First-principles data

Pb₂SSe in Amm2, No. 38 by optB88-vdW (remark: doubtful) => me* 0.16 m₀
GeHf₂O₈Sn in Cmm2, No. 35 by optB88-vdW => me* 0.40 m₀